Calculated properties

r2SCAN predicts that the (11-20) surface plane of TlBa2NbO6 (No. 148) has a specific surface energy of 1.0 J m-2.

r2SCAN predicts that the (210) surface plane of Ba2CdSeO6 (No. 225) has a specific surface energy of 1.0 J m-2.

r2SCAN gives the (010) surface plane of Cu2SiTe2Se (No. 36) a specific surface energy of 0.3 J m-2.

r2SCAN+rVV10 gives the (213) surface plane of Cs2AuH2 (No. 139) a specific surface energy of 0.2 J m-2.

r2SCAN predicts that the (0001) surface plane of Gd2VO2Se2 (No. 166) (remark: may be polar) has a specific surface energy of 1.3 J m-2.

r2SCAN+rVV10 gives the (111) surface plane of Li4RhIrPd8Ag6In12 (No. 216) a specific surface energy of 1.2 J m-2.

r2SCAN gives the (111) surface plane of Ag3Ge2Si3P6 (No. 217) (remark: may be polar) a specific surface energy of 1.1 J m-2.

r2SCAN+rVV10 predicts that the (110) surface plane of LaWB4 (No. 65) has a specific surface energy of 2.4 J m-2.

r2SCAN+rVV10 predicts that the (02-1) surface plane of AgHgI2 (No. 2) has a specific surface energy of 0.2 J m-2.

r2SCAN gives the (111) surface plane of NiCuGe2 (No. 51) (non-spin-polarized) a specific surface energy of 1.1 J m-2.

r2SCAN predicts that the (111) surface plane of Nb4FeGa (No. 124) has a specific surface energy of 2.3 J m-2.

r2SCAN predicts that the (10-10) surface plane of ScPt9In4 (No. 194) has a specific surface energy of 1.5 J m-2.

LDA predicts that the (52-70) surface plane of MoTe (No. 176) has a specific surface energy of 0.1 J m-2.

r2SCAN gives the (100) surface plane of ordered In0.5Ga0.5N (No. 115) a specific surface energy of 1.7 J m-2.

r2SCAN gives the (011) surface of orthorhombic PtSi (Pnma) a specific surface energy of 1.2 J m-2.

r2SCAN predicts that the (102) surface plane of LiNiSn (No. 62) (non-spin-polarized) has a specific surface energy of 0.9 J m-2.

r2SCAN gives the (0001) surface of CsRbSn2P2 (P3m1) (remark: may be polar) a specific surface energy of 0.3 J m-2.

r2SCAN+rVV10 predicts that the (100) surface plane of LiBaAl3N4 (No. 88) has a specific surface energy of 1.2 J m-2.

r2SCAN gives the (001) surface plane of SrNdCu4 (No. 12) a specific surface energy of 0.7 J m-2.

r2SCAN predicts that the (107) surface of Rh3Cu2Al4 (I4/mmm) has a specific surface energy of 1.9 J m-2.

r2SCAN gives the (101) surface plane of CdBe3Se4 (No. 4) a specific surface energy of 0.4 J m-2.

r2SCAN gives the (102) surface plane of ScNb2Os4Al (No. 123) a specific surface energy of 3.2 J m-2.

r2SCAN+rVV10 predicts that the (100) surface plane of NiRhBi4 (No. 8) (non-spin-polarized) has a specific surface energy of 0.4 J m-2.

r2SCAN+rVV10 gives the (100) surface plane of CuIrTe2 (No. 58) a specific surface energy of 0.7 J m-2.

r2SCAN+rVV10 gives the (112) surface of Th3C4As (I-42m) a specific surface energy of 1.1 J m-2.

r2SCAN predicts that the (10-10) surface plane of TiP-type zirconium monoarsenide has a specific surface energy of 1.2 J m-2.

r2SCAN+rVV10 gives the (150) surface plane of thorium monosilicide (No. 63) a specific surface energy of 1.5 J m-2.

PBEsol predicts that the (0001) surface plane of CaNi4B (No. 191) (non-spin-polarized) has a specific surface energy of 2.0 J m-2.

r2SCAN predicts that the (11-1) surface plane of Na3AlO3 (No. 12) has a specific surface energy of 0.6 J m-2.

r2SCAN predicts that the (100) surface of Mo2N (I41/amd) has a specific surface energy of 2.0 J m-2.

r2SCAN+rVV10 predicts that the (01-12) surface plane of thallium(I) hexafluoroantimonate (No. 148) has a specific surface energy of 0.2 J m-2.

r2SCAN predicts that the (010) surface plane of LiAlW2N4 (No. 58) has a specific surface energy of 2.9 J m-2.